DFT results

W(110) (clean surface), surface W atom (bonded to 10 W, and to Xe of the adsorbate; level with the adsorbate-free surface's top heavy atom) beside reacted XeF2 (split into Xe (on W) and 2 × F (on W)), surface coverage 0.88 nm⁻² by RPBE ΔSCF on r2SCAN+rVV10 geometries (remark: its lab check passed, but had no case like this; other products may be lower) -> W 4f7/2 BE (vs. E_F, one-point calibration to experiment) 31.13 eV, ΔBE(W 4f7/2) vs. the substrate peak -0.26 eV